First-principles data

bare Al(111), ordered monolayer of the alkyne C6H10 (R-C≡CH → RCC* + ½ H2, R = butyl), 3.63 molecules per nm², 1 per cell by BEEF-vdW on rev-vdW-DF2 geometries (remark: this kind of calculation missed its lab check; such changes were mostly too negative; a thicker slab binds a little more weakly) => work function shift ΔΦ on coating -1.06 eV
bare Re(0001), ordered monolayer of the amine C12H27N (R-NH2 → RNH2*, R = dodecyl), 3.81 molecules per nm², 1 per cell by rev-vdW-DF2 (remark: this kind of calculation missed its lab check; such changes were mostly too negative) => work function shift ΔΦ on coating -2.70 eV
bare β-Ga2O3(010), ordered monolayer of the carboxylic acid C9H18O2 (R-COOH → RCOO* + H*, R = octyl, H* on a surface anion), 1.46 molecules per nm², 1 per cell by r2SCAN+rVV10 on rev-vdW-DF2 geometries (remark: this kind of calculation missed its lab check; such changes were mostly too negative) => work function shift relative to the uncoated surface, from the vacuum potential step in the absence of band bending -1.29 eV
bare (110)-oriented molybdenum surface, ordered monolayer of the carboxylic acid C8H8O2 (R-COOH → RCOO* + ½ H2, R = benzyl), coverage 4.77 molecules nm⁻², 2 per surface cell by rev-vdW-DF2 (remark: this kind of calculation missed its lab check; such changes were mostly too negative; a carboxylate has bent over, and binds through its carbon too) => work function shift ΔΦ on coating -0.71 eV